Simulation summary

wurtzite GaN (P63mc), N on Ga's site, charge 0, atom: Ga with 4 N at 1.84 to 1.97 Å, 3.4 Å from the defect by r2SCAN => net Bader charge on Ga in the ground state 1.62 e, Bader charge difference Δq of Ga (defective minus pristine crystal) 0.01 e
indium gallium zinc oxide (InGaZnO4) (P2/m, No. 10), vacancy–Li defect pair (VO–LiZn), Ga/Zn row ordering, q = -1, O site with bond lengths Zn–O 1.98 Å (×1) and In–O 2.15–2.17 Å (×3) by r2SCAN (remark: the vacancy's electrons may be shared out unevenly) => mean QTAIM charge q(Ga) of 2 atoms 3.4 Å from the centre of the defect 1.92 e, net Bader charge of one oxygen atom located 3.7 Å from the centre of the defect -1.27 e, mean QTAIM charge q(Ga) of 2 atoms 3.8 Å from the centre of the defect 1.92 e, mean QTAIM charge q(O) of 2 atoms 3.9 Å from the centre of the defect -1.30 e, net Bader charge of one zinc atom located 3.9 Å from the centre of the defect 1.33 e
beta-Ga2O3 (C2/m), P on Ga's site, charge +2, on the Ga site with 4 O at 1.84 to 1.87 Å, atom: Ga with 6 O at 1.90 to 2.42 Å, 3.6 Å from the defect by r2SCAN => net Bader charge on Ga in the ground state 1.99 e, Bader charge difference Δq of Ga (defective minus pristine crystal) -0.01 e
zinc blende gallium monoarsenide, H–As defect pair (H_i–As_Ga), charge -1, atom: Ga with 4 As at 2.41 to 2.48 Å, 4.5 Å from the defect by r2SCAN => net Bader charge on Ga in the ground state 0.66 e, Bader charge difference Δq of Ga (defective minus pristine crystal) -0.01 e
elemental silicon (Si) (Fd-3m, No. 227), decohesion at a (111) layer of gallium atoms substituting for silicon, gallium sheet concentration 1.95/nm², equivalent to 1 in every 4 primitive planar cells, neutral supercell, to be split at an interlayer distance of 2.36 Å, Ga in the still intact crystal by r2SCAN => Bader charge on Ga 0.14 e, shortest Ga-Si interatomic distance 2.377 Å, sheet-normal dilatation 0.04 Å